First-principles data

With r2SCAN, we obtain for Ce2Fe12P7 (P-6) a P 3p electron count per atom (filled states) of 3.7 and an occupied P 3p band center relative to the Fermi level of -4.96 eV.
With r2SCAN, we obtain for Sr2Pd4PtGe3 (P-4m2) a Ge 4p electron count per atom (filled states) of 3.0 and an occupied Ge 4p band center relative to the Fermi level of -3.17 eV.
Calculations on Ni3TeO8 (P2) with r2SCAN+U yield an O 2p electron count per atom (filled states) of 4.9 and an occupied O 2p band center relative to the Fermi level of -3.38 eV.
With r2SCAN, we obtain for TiMn4Pd15 (P4/mmm) a Ti 3d electron count per atom (filled states) of 2.6, an occupied Ti 3d band center relative to the Fermi level of -2.58 eV, a Mn 3d electron count per atom (filled states) of 5.4, an occupied Mn 3d band center relative to the Fermi level of -2.97 eV, a Pd 4d electron count per atom (filled states) of 9.4 and an occupied Pd 4d band center relative to the Fermi level of -2.78 eV.
With r2SCAN+rVV10, we obtain for KPbGaTe3 (Cmcm) a K 3p electron count per atom (filled states) of 6.0, a centroid of the occupied K 3p PDOS (E_VBM = 0) of -14.38 eV, a Pb 6s electron count per atom (filled states) of 1.9, a centroid of the occupied Pb 6s PDOS (E_VBM = 0) of -7.41 eV, a Pb 6p electron count per atom (filled states) of 1.7 and a Ga 4s electron count per atom (filled states) of 1.2.
With r2SCAN+rVV10, we obtain for C5H2F4N2 (P2_1/c) a F 2p electron count per atom (filled states) of 5.3 and a centroid of the occupied F 2p PDOS (E_VBM = 0) of -6.34 eV.
With r2SCAN+rVV10, we obtain for K3LaBi2S6 (C2/m) a K 3p electron count per atom (filled states) of 6.0, a centroid of the occupied K 3p PDOS (E_VBM = 0) of -12.86 eV, a La 5d electron count per atom (filled states) of 1.7, a La 4f electron count per atom (filled states) of 0.2, a centroid of the occupied La 4f PDOS (E_VBM = 0) of -0.94 eV and a Bi 6s electron count per atom (filled states) of 2.0.
Calculations on YMnCo3B (P6/mmm) with r2SCAN yield an Y 4d electron count per atom (filled states) of 2.3, an occupied Y 4d band center relative to the Fermi level of -2.51 eV, a Mn 3d electron count per atom (filled states) of 5.7, an occupied Mn 3d band center relative to the Fermi level of -2.37 eV, a Co 3d electron count per atom (filled states) of 7.8 and an occupied Co 3d band center relative to the Fermi level of -2.32 eV.